Task: estimate the derived from HSE06, and from the study of doping limits (r2SCAN, against HSE06's band edges) result for KAgTe [P4/nmm, #129].
Answer: Fermi energy range ΔE_F between the two doping limits 1.29 eV

Task: estimate the derived from HSE06, and from the study of doping limits (r2SCAN, against HSE06's band edges) result for CuZn2GaTe4 [I-42m, #121].
Answer: Fermi energy range ΔE_F between the two doping limits 0.80 eV

Task: estimate the derived from HSE06, and from the study of doping limits (r2SCAN, against HSE06's band edges) result for pyrite-type MgSe2.
Answer: Fermi energy range ΔE_F between the two doping limits 1.93 eV

Task: estimate the derived from HSE06, and from the study of doping limits (r2SCAN+rVV10, against HSE06's band edges) result for GeSi7 [P-43m].
Answer: Fermi energy range ΔE_F between the two doping limits 3.72 eV